According to RPBE//rev-vdW-DF2, the reaction Ni(iPr-amd)2* → Ni(iPr-amd)* + iPr-amd* on Al/Ni-terminated NiAl(110) precovered with 12.2 Al per nm² (1.64 nm² cell, iPr-amd: N,N'-diisopropylacetamidinate) (remark: the surface itself rearranges; the saddle has no imaginary mode on a rigid slab) has a transition-state energy relative to the adsorbed reactant of 0.26 eV.

At the r2SCAN level, an O atom (bonded to 2 In and 2 Ga at 1.94 to 2.31 Å) in amorphous 1:4:1 indium-gallium-zinc oxide (defect-free, quenched sample 7) (remark: such values missed their lab check; a learned potential made the glass) shows a ¹⁷O NMR quadrupolar coupling parameter C_Q of 1.37 MHz and a η$_Q$ of 0.39.

According to r²SCAN+rVV10//rev-vdW-DF2, the dissociation of adsorbed CH$_3$OH to adsorbed CH$_3$O and H on Rh(111) with 1.9 preadsorbed acetylacetonate ligands per nm² (1.57 nm² cell, acac: acetylacetonate) (remark: the same calculation in rev-vdW-DF2 missed its lab check on clean surfaces' barriers; the barrier may be too high, as the path starts above the reactants' lowest state; any barrier to entering the layer is left out; the slab's lower magnetic state isn't used) has an E$_{TS}$ relative to the gas-phase reactant of 0.01 eV.

At the ωB97M-V//ωB97X-D3(BJ) level, the gas-phase oxidative addition TaHCp2 + HF → TaH2Cp2F (remark: this method missed its lab check on activation energies; strong spin-orbit coupling is left out) shows an activation enthalpy at 298 K relative to the separated reactants on the singlet surface of -16.3 kJ mol⁻¹.

According to r²SCAN+rVV10, Sn_6 cluster on Ru(0001) fully covered with H occupying the fcc hollow sites (lowest heaped or upright form) has a min. d(Sn–Sn), intracluster of 2.93 Å, a shortest bond length to surface H of 2.18 Å, a cluster charge by Bader (QTAIM) partitioning of 1.81 e, a cluster net spin magnetic moment from Hirshfeld analysis of 0.0 μB and a cluster–substrate binding energy excluding the relaxation of the detached cluster (positive = bound) of 6.45 eV.

At the rev-vdW-DF2 level, an ordered monolayer of the carboxylic acid C8H8O2 (R-COOH → RCOO* + H*, R = benzyl, H* on a surface anion) on clean GaN(10$\bar{1}$0) (3.04 molecules per nm², 1 per cell) (remark: this kind of calculation missed its lab check) shows a monolayer thickness d between the uppermost atoms of the uncoated substrate and of the molecules, neglecting H of 5.9 Å.

According to harmonic transition-state theory on r²SCAN+rVV10//rev-vdW-DF2, the reaction TiCpCl3* → TiCpCl2* + Cl* on Al-terminated γ-TiAl(110) precovered with 3.7 CH3CH(CH2)CH3 per nm² (1.37 nm² cell) (remark: the same calculation in rev-vdW-DF2 missed its lab check on clean surfaces' barriers; the surface itself rearranges; the barrier may be too high, as the path starts above the reactants' lowest state; the energy of spin polarization is rev-vdW-DF2's; the layer rearranges into a higher form than its reference, and a lower one may exist; may include a further rebuilding of the surface; the slab's lower magnetic state isn't used; may be too fast, as any rise to the separated fragments isn't counted) has a base-10 logarithm of the forward reaction rate constant in s⁻¹ at 200 °C of 5.6, a base-10 logarithm of the forward reaction rate constant in s⁻¹ at 300 °C of 6.9 and a base-10 logarithm of the forward reaction rate constant in s⁻¹ at 400 °C of 7.8.

At the HSE06 level, Pt on Si's site near the interface of pseudomorphic Si0.75Ge0.25 on Si(001) (2.1 Å into the Si0.75Ge0.25 from interface 1, at a site bonded to 4 Si) (remark: one site in one model; this method missed its lab check) shows an isotropic Pt-195 hyperfine coupling constant of the atom with the largest spin density, charge state -1 of -285.5 MHz.

At the HSE06 level, As on Si's site next to S on Si's site in diamond cubic Si [Fd-3m] (charge 0, spin 1/2, about Cs symmetry, nucleus: Si with 4 Si at 2.36 to 2.37 Å, 5.88 Å from the atom with the most spin, mean of 2 alike) (remark: the cell is far too small for this state; the isotropic part lacks core polarization) shows a ²⁹Si principal hyperfine coupling constant (smallest in magnitude) of -19.7 MHz, a ²⁹Si principal hyperfine coupling constant (intermediate in magnitude) of -19.9 MHz and a ²⁹Si principal hyperfine coupling constant of largest magnitude of -21.2 MHz.

According to PBEsol at r²SCAN's lattice, the (Be$_\text{In}$–O$_\text{P}$) defect complex in indium phosphide (charge 0, C3v symmetry) has an average Be–P bond length (3 bonds of the defect Be, 64-site supercell, single k-point) of 2.164 Å and an average O–In bond length (3 bonds of the defect O, 64-site supercell, single k-point) of 2.192 Å.

According to r2SCAN, a near-interface Ge dangling bond (three O neighbours) with an extra F, GeO$_2$ on Ge(111) (5.9 Å into the amorphous GeO2 from interface 2) (remark: one site in one model; the site was built around H, so may be tight; a lower structure may be missing; not checked against measurements) has a F binding energy at fixed charge state q = 0 (free-atom reference, positive = bound) of 5.31 eV and an E$_b$ vs. free F atom (E$_F$ = E$_C$ of Ge, positive if bound) of 5.27 eV.

At the LAK on r²SCAN geometries level, an O atom (bonded to 3 Ga; 2.94 Å from the defect) at interstitial H (charge -1; as a hydroxyl; nearest metals Zn at 2.2 Å, Zn at 2.4 Å, Ga at 2.5 Å, Ga at 3.0 Å and Ga at 3.0 Å) in amorphous Ga-Zn oxide (Ga:Zn = 1:1) (remark: such values missed their lab check; a learned potential made the glass; metals trap two of the electrons; includes a lasting rearrangement of the glass) shows a ¹⁷O NMR quadrupolar coupling parameter C_Q of 5.95 MHz.

According to transition-state theory with Eckart tunneling on r²SCAN-D4//ωB97X-D3(BJ), the gas-phase reaction Ru(dmpd)2 + C6H5OH → Ru(OC6H5)(dmpd) + Hdmpd (second reactant: a molecular model of a phenolic hydroxyl; surface modeled: an oxidised carbon mask, or a resist; Hdmpd: 2,4-dimethyl-1,3-pentadiene, dmpd: 2,4-dimethylpentadienyl) (remark: not checked against measurements; part of the path wasn't followed, so the barrier may be higher) has a log10 k$_{HPL}$ at 100 °C (k in cm³/molecule/s) of -22.3, a log10 k$_{HPL}$ at 200 °C (k in cm³/molecule/s) of -19.9, a log10 k$_{HPL}$ at 300 °C (k in cm³/molecule/s) of -19.2 and a log10 k$_{HPL}$ at 400 °C (k in cm³/molecule/s) of -18.7.

At the RPBE//rev-vdW-DF2 level, CH2 adsorbed on Ir(111) precovered with 1.9 (MeCp) per nm² (1.61 nm² cell) (remark: the same calculation in rev-vdW-DF2 missed its lab check on clean surfaces; an adsorbed state may be short-lived; the clean surface's cell may differ in width) shows a change in adsorption energy relative to the clean surface (positive = weaker binding) of 0.19 eV.

According to RPBE//r²SCAN+rVV10, the etch step (*Cl)2(*PH)GaCl → the surface without it + GaCl3(g) (GaCl3 leaving; once the site has reacted with 3 HCl) on pristine GaP(110) surface (1.25 nm² cell) (remark: not checked against measurements) has a reaction energy to the separated products of 0.59 eV.

According to HSE06, Zn_Hf point defect close to the interface of amorphous HfO$_2$ on amorphous InGa$_3$Zn$_2$O$_8$ (0.1 Å into the amorphous InGa3Zn2O8 from interface 1, at a site bonded to 6 O) (remark: one site in one model; a metastable level; includes a wider rearrangement of the stack; not converged with the cell's size; this method missed its lab check; includes rebonding) has a ΔQ (0/-1) of 14.7 amu^½ Å.